Simulation summary

| compound | space group | case | theory | remark | result | measured |
|---|---|---|---|---|---|---|
| As$_{2}$S$_{3}$ (arsenic trisulfide) | - | 2D sheet | WC | - | ionization potential (IP) 6.00 eV | - |
| ZrSnO4 | I41/amd | (001) surface, 3.4 Å film | PBE0@PBE | - | ionization potential (IP) 7.38 eV | - |
| GeSi$_{5}$ | P3m1, No. 156 | (11$\bar{2}$0) surface, H-terminated 7.8 Å slab | HSEsol | - | calculated direct gap E$_{g}$,dir 1.795 eV | - |
| MnCrTe$_{2}$ | P$\bar{3}$m1, No. 164 | (10$\bar{1}$0) surface, 7.1-Å-thick slab | DFT-PBE | doubtful: it includes the strain energy of another functional's geometry | γ$_{surf}$ 0.46 J/m^2 | - |
| OsSi (osmium monosilicide) | R3, No. 146 | neutral Si vacancy (VSi) (4-fold site), 32-atom supercell at +1% (111) epitaxial strain | DFT-PBE | doubtful | net spin magnetisation per cell 0.264 μB; largest single-site spin moment (m$_{max}$) 0.062 μB | - |
| ordered Ge$_{0.25}$Si$_{0.75}$O$_{2}$ | Cmmm, No. 65 | F atom occupying an O lattice site (FO) (site 1 of 3), substitution level 1/16 | rVV10 | doubtful: it includes the strain energy of another functional's geometry | energy of substitution 2.19 eV | - |
| BiAgS | Pnma, No. 62 | (0 1 0) surface, 6.6-Å-thick slab | DFT-PBE | - | ionization potential (IP) 4.82 eV | - |
| BN (boron nitride) | P$\bar{6}$m2, No. 187 | 2D sheet, thickness of 3 layers | rev-vdW-DF2 | - | ionization potential (IP) 5.95 eV | - |
| AuAg3 | P63/mmc | (0001) surface, 7.0 Å film | DFT-PBEsol | - | WF 4.86 eV | - |
| B4 magnesium oxide | - | (10$\bar{1}$0) surface, 11.5-Å-thick slab | HSE06@PBE | - | calculated band gap E$_{g}$ 4.38 eV | bulk MgO (phase not stated): band gap = 7.8 eV (bulk value, approximate) |
| WSnTe$_{4}$ | P$\bar{6}$m2, No. 187 | Bi atom occupying a Sn lattice site (BiSn), substitution level 1/4 | optB88-vdW | doubtful: it includes the strain energy of another functional's geometry | energy of substitution 0.14 eV | - |
| Zn$_{2}$Cd$_{4}$S$_{3}$Se$_{3}$ | P3m1, No. 156 | neutral Se self-interstitial (Se$_{\mathrm{i}}$), 36-atom supercell, elemental reference states | DFT-PBE | - | defect formation enthalpy ΔH$_{f}$ 1.47 eV | - |
| NbS$_{2}$ (niobium disulfide) | I4$_{1}$/amd, No. 141 | (0 0 1) surface, 9.5-Å-thick slab | RPBE | doubtful | electronic DOS in a window of about ±0.2 eV centered on the Fermi energy 0.357 states/eV per atom | - |
| FeIrAl2 | Fm-3m | - | DFT-PBE | - | largest single-site spin moment (m$_{max}$) 0.296 μB | - |
| C40 VSi2 | P6422 | (0001) surface, 6.4 Å film | DFT (r2SCAN) | - | electronic DOS in a window of about ±0.2 eV centered on the Fermi energy 0.349 states/eV per atom; near-E$_{F}$ spin polarization -11.73 %; largest single-site spin moment (m$_{max}$) 1.405 μB | - |
| AlNbO$_{4}$ (aluminum niobate) | Pbcn, No. 60 | (0 1 0) surface, 16.9-Å-thick slab | DFT (r2SCAN) | - | CBM depth below vacuum 3.97 eV | - |